First-principles data

the aqueous oxidation of the Si-H bond of SiH-H on an edge of a ten-atom cage cut from silicon and capped with H, as on a (100) face (a cluster model of silicon) by H2SO5 (3 further explicit waters, etchant at 1 mol/L, its parts already together, one-step oxidation) was studied in ωB97M-V/SMD//B3LYP-D4 (remark: this method missed its lab check), where its G(reactant complex) − G(separated reactants) at 25 °C equals 29.7 kJ/mol and its ΔG of the product complex vs. separated reactants (25 °C) equals -401.5 kJ/mol.

the aqueous cleavage of the Zn-O bond of Zn(OH)(H2O)2-OZn(OH)(H2O)2 (a cluster model of an oxide of In, Ga, Zn or Sn, such as IGZO or ITO) by acid hydrolysis with H3O⁺ (3 further explicit waters, etchant at 1 mol/L, hydrolysis) was studied in LC-ωPBE-D3(BJ)/SMD//B3LYP-D4 (remark: this method missed its lab check; includes the metal's uptake of water; the metal may hold too few waters; forms with a further bridge, which can be much lower, were left out), where its G(reactant complex) − G(separated reactants) at 25 °C equals -46.8 kJ/mol and its ΔG‡ (Zn–O cleavage, 25 °C, vs. separated reactants) equals -8.2 kJ/mol.

the oxidative attack of H2O2 on the Si–Si bond of SiF3–SiH(SiH3)2 (a cluster representing silicon) in water (3 further explicit waters, etchant at 1 mol/L, multistep oxidation) was studied in PBE0-D3(BJ)/SMD//B3LYP-D4 (remark: this method missed its lab check), where its G(reactant complex) − G(separated reactants) at 25 °C equals 33.9 kJ/mol, its ΔG_TS1 referenced to the separate reactants (Si–O bond making and H transfer, T = 25 °C) equals 35.4 kJ/mol, its relative Gibbs energy of the intermediate adduct (25 °C, separated reactants taken as zero) equals 27.5 kJ/mol, its ΔG‡ of TS2 for Si–O formation with Si–Si cleavage, O–O cleavage and H transfer at 25 °C, measured from the separated reactants equals 45.3 kJ/mol and its ΔG of the product complex vs. separated reactants (25 °C) equals -481.4 kJ/mol.

Within ωB97M-V/SMD//B3LYP-D4, Si–Si bond cleavage by aqueous OH⁻ at the (111)-like SiH-Si corner site of the H-terminated Si10 cage cluster (3 further explicit waters, etchant at 1 mol/L, associative path) (remark: this method missed its lab check) is found to have a G(reactant complex) − G(separated reactants) at 25 °C of 28.7 kJ/mol, a Gibbs free energy change at 25 °C from the separated reactants to transition state 1 (Si-O bond-forming step) of 56.9 kJ/mol, a ΔG(INT1, adduct) at 25 °C relative to separated reactants of 27.3 kJ/mol, a G_rel of intermediate 2 after bond scission and attachment of a new group to the center (25 °C, reference: separated reactants) of 24.5 kJ/mol, a ΔG‡ for H transfer via TS3 measured from the separated reactants at 25 °C of 53.7 kJ/mol and a ΔG of the product complex vs. separated reactants (25 °C) of -50.0 kJ/mol.